First-principles data

With AM05, we obtain for AgCu (space group P4/mmm, tetragonal) (uniaxial strain ε = -1% along [100]) an electronic density of states near the Fermi level (within about 0.2 eV) of 0.289 states/eV per atom.